compound	space group	case	method	remark	result
CuAu-ordered GaAlAs2	P-4m2	point defect Cr_Ga, chemically ordered alloy	HSE06	this method missed its lab check	highest stable charge 1 e
the product complex of the gas-phase protolysis Ir(acac)(cod) + CH3OH → Ir(CH3O)(cod) + Hacac	-	singlet; Hacac: acetylacetone (enol), acac: acetylacetonate, cod: 1,5-cyclooctadiene	ωB97X-D3(BJ)	-	Ir-O distance (bond that the reaction breaks) 2.14 Å; Ir-O Mayer bond order (bond that the reaction breaks) 0.24; H-O distance (bond that the reaction breaks) 4.12 Å; H-O Mayer bond order (bond that the reaction breaks) 0.00; Ir-O distance (bond that the reaction forms) 2.00 Å; Ir-O Mayer bond order (bond that the reaction forms) 0.66